substitutional In on an Hf site near the amorphous HfO2/amorphous In2O3 interface (6-coordinated site (all O) in amorphous HfO2, 0.4 Å away from interface 1) was studied in HISS (remark: one site in one model; a metastable level in HSE06; not converged with the cell's size; the same calculation in HSE06 missed its lab check), where its (0/-1) charge transition level above the VBM of amorphous In2O3 equals 1.50 eV.